{"compound": "Ti7P3", "space_group": "P6_3mc, #186", "method": "DFT-HSE06", "formation energy [eV per atom]": -1.0}